Simulation summary

r2SCAN gives Ta3Nb3As3Sb2P in C2 (at 4 GPa) a longest center-to-vertex distance in the Nb coordination polyhedron of 2.723 angstrom and a relative volume change of -2.296 %.

r2SCAN predicts that CrNb2CN2 in Immm, no. 71 has a longest center-to-vertex distance in the Nb coordination polyhedron of 2.308 angstrom.